Calculated properties

- twofold-coordinated O with a dangling bond (bonded to two Hf) near the a-HfO$_2$/monolayer-WSe$_2$ interface, 1.5 Å into the amorphous HfO2 from interface 1: r2SCAN+rVV10 (remark: one site in one model; shallow levels aren't counted; a metastable neutral radical may be missing) stable charge state q for all Fermi levels in the gap of the WSe$_2$ monolayer -1 e